Simulation summary

At the HSE06 on r2SCAN geometries level, an extra Au atom in hydrogenated amorphous silicon carbonitride (SiCN:H) with 39% H (Fermi level at mid-gap) (remark: not checked against measurements; the glass is a bond-switching model; no lower charge was tried) shows a stable charge state q of -1 e.
According to HSE06, F on O's site in amorphous In-Ga oxide (In:Ga = 1:5) (at an O site originally bonded to Ga at 1.84 Å, Ga at 1.87 Å, In at 2.09 Å, Fermi level at the conduction band minimum, against ½F2 and ½O2) (remark: a learned potential made the glass; not checked against measurements; one site in one model; includes a lasting rearrangement of the glass) has an E<sub>form</sub>, charge state +1 of -0.82 eV.
According to r2SCAN+rVV10//rev-vdW-DF2, Hf(NH)Br3 adsorbed on Hf/N-terminated HfN(100) (remark: the same calculation in rev-vdW-DF2 missed its lab check) has a formation energy (reference phases: Hf(s), HBr(g), NH<sub>3</sub>(g), H<sub>2</sub>(g)) of -10.12 eV.
At the ωB97M-V//ωB97X-D3(BJ) level, the reactant complex of the gas-phase ligand exchange Ti(CH3)Cl3 + Al(N(CH3)2)3 → Ti(N(CH3)2)Cl3 + Al(N(CH3)2)2(CH3) (calculated as a singlet) (remark: not checked against measurements) shows a ΔH_298 with respect to the isolated reactants of -123.7 kJ mol⁻¹.